First-principles data

titanium disilicide (TiSi2) (#70), isolated [010] wire in vacuum, 0.81 nm in diameter,, bulk lattice parameters a < b < c, periodic unit of 30 atoms with composition Ti10Si20, conduction along the nanowire at 300 K, resolved by projection onto atom-centered spheres / r2SCAN (remark: partly reconstructed from the ideal cut; magnetic here, unlike the bulk, perhaps spuriously; functionals differ widely on its moments) / fraction of the ballistic conductance carried by undercoordinated atoms: 87.0 %
amorphous InGaZnO4, O atom (bonded to 2 Ga and 1 Zn; 1.68 Å from the defect) at interstitial H (charge -1; as a hydroxyl; nearest metals Zn at 2.6 Å, Ga at 2.7 Å, In at 2.7 Å, Zn at 2.8 Å and Ga at 2.8 Å) / r2SCAN (remark: such values missed their lab check; a learned potential made the glass; metals trap two of the electrons, and in HSE06 such forms are almost never as stable as charge +1) / NQCC C_Q for ¹⁷O: 3.96 MHz / EFG asymmetry parameter η: 0.69
amorphous InGaO_x (In/Ga = 1/5), Ga atom (bonded to 4 O; 3.54 Å from the defect) at an O vacancy (charge +2; the missing O was bonded to 4 Ga; nearest metals Ga at 2.2 Å, Ga at 2.2 Å, Ga at 2.5 Å, Ga at 2.7 Å and Ga at 3.5 Å) / HSE06 on r2SCAN geometries (remark: such values missed their lab check; a learned potential made the glass) / quadrupole interaction constant C_Q of the ⁷¹Ga nucleus: -25.4 MHz
magnesium monoxide (MgO), potassium atom occupying a magnesium lattice site, net charge -1 per defect, number density 1 x 10^20/cm^3, scattering by free charge carriers excluded / r2SCAN + T-matrix and Boltzmann transport (remark: this method missed its lab check on dopants that give free carriers; the defect's scattering is probably a little low) / κL (300 K, defect IFC perturbation only): 43.8 W m-1 K-1